[PBEsol] KNa2TlCl4 (space group P2/m): static dielectric constant ε_0 = 9
[PBEsol] CaPbO3 (space group C2/m) (remark: doubtful): static dielectric constant ε_0 = 13
[PBEsol] CaZrSn2O7 (space group C2): static dielectric constant ε_0 = 12
[r²SCAN] Sr3Al2P4 (space group C2/c): static dielectric constant ε_0 = 15
[PBEsol+D3(BJ)] BaRaCaSO6 (space group F-43m): static dielectric constant ε_0 = 16
[r²SCAN] HfZrO4 (space group Pmn21), +3% uniaxial strain along [100]: static dielectric constant ε_0 = 29 [observed: Hf0.5Zr0.5O2 (alloy, Pca21): static permittivity 33.66 (at 100 kHz, 12 nm ALD ferroelectric film between TiN electrodes, annealed at 500 °C, from butterfly-shaped voltage sweep, capacitance-voltage)]
[r2SCAN+D3(BJ)-ATM] Ca2ThS4 (space group Cmmm): static dielectric constant ε_0 = 11
[r²SCAN] Mg5SSeTe3 (space group R3m), +0.8% uniaxial strain along [0001]: static dielectric constant ε_0 = 7